Calculated properties

With vdW-DF-cx, we obtain for a two-dimensional crystal of TiSn4S9Se (space group Cm) (N = 2 layers) a calculated minimum direct energy gap of 0.576 eV. Calculations on the (100) surface of V7Pt (space group I4/mmm) (10.5 Å film) with PBEsol yield a surface energy per unit area of 2.89 J m⁻².